## a-InGaZnO$_{4}$ at a low density of 5.53 g/cm³, O atom (of a hydroxyl; neighbours In at 2.10 Å (which has 5 O), In at 2.10 Å (6 O); H at 0.990 Å; 0.99 Å from the defect) at interstitial H (charge +1; as a hydroxyl; nearest metals Ga at 2.5 Å, In at 2.7 Å, In at 2.7 Å, In at 2.8 Å and Zn at 3.1 Å), broadening of 1 eV, energy axis shifted so the ZnO peak matches experiment
r2SCAN with half a core hole results
remark: such values missed their lab check; a learned potential made the glass
onset energy of the oxygen K-edge NEXAFS spectrum at the 0.25 Mb level: 533.01 eV
absorption-weighted mean photon energy ⟨E⟩ at the O K edge from 528 to 548 eV: 540.15 eV
location of the 1st of 2 maxima in the O K-edge absorption cross-section: 534.5 eV
position of the 2nd of 2 oxygen K-edge absorption peaks: 540.3 eV

## aqueous conversion of [Ni(C4H4O6)(H2O)5] (octahedral, triplet, ligand bound by 1 carboxyl O, protonated at alcohol O ×2) to [Ni(C4H4O6)(H2O)3] (octahedral, triplet, ligand bound by 1 alcohol OH and 2 carboxyl O, protonated at alcohol O and coordinated alcohol O), balanced by liquid water; ligand, in any protonation state: L-tartrate
ωB97M-V/SMD//B3LYP-D4 with no outer waters results
remark: not checked against measurements
ΔG°(25 °C): -9.8 kJ/mol

## hydrogen transfer from adsorbed CH$_{2}$NH$_{2}$ to the Si-terminated (10$\bar{1}$1) surface of hexagonal MoSi$_{2}$ to form adsorbed CH$_{2}$NH
RPBE//rev-vdW-DF2 results
remark: not checked against measurements; the surface itself rearranges
reaction energy with each species adsorbed separately: -0.32 eV

## θ-Al2O3 (space group C2/m), N on O's site next to a vacancy of Al, in its lowest form at each charge
HSE06 hybrid DFT results
remark: the supercell may bias an open shell's anisotropy; not checked against measurements
minimum principal component of the elastic dipole tensor, charge state -2, Fermi level at the valence band maximum (positive for expansion): -13.4 eV
intermediate principal value of the elastic dipole tensor (positive = expansive) for charge state -2, Fermi level at the VBM: 3.5 eV
highest elastic dipole principal value for the defect with charge -2, Fermi level at the top of the valence band (expansion positive): 9.5 eV

## one Re atom on a perfect, vacancy-free 1T-TiS$_{2}$ ML sheet (freestanding), at the saddle point for penetration through the sheet
r2SCAN+rVV10 results
deformation energy of the sheet: 4.81 eV

## gas-phase dissociative ionization e⁻ + HfCp(OMe) → Hf(OMe)⁺ + Cp + 2 e⁻
PBE0-D3(BJ)//ωB97X-D3(BJ) results
remark: not checked against measurements
thermodynamic energy threshold E$_{thr}$ at 0 K: 10.43 eV

## freestanding 6-cation-layer ($\bar{2}$01) slab cleaved from bulk C2/m β-Ga$_{2}$O$_{3}$, hkl for a 12.2 × 3.0 × 5.8 Å cell, 2×1 in-plane cell, +2 HF per face per 45 Å²
r2SCAN+rVV10 results
remark: not checked against measurements
d_1,2 (cation layers numbered from the surface, mean of both surfaces): 1.929 Å
d_2,3 (cation layers numbered from the surface, mean of both surfaces): 2.833 Å
d_3,4 (cation layers numbered from the surface, mean of both surfaces): 1.846 Å

## CoAl (space group Pm$\bar{3}$m), unsupported Ø 0.78 nm nanowire with [100] axial orientation, made, 12 atoms per unit cell, composition Al$_{6}$Co$_{6}$
DFT (PBEsol) results
remark: this method missed its lab check on elements' work functions
work function: 4.33 eV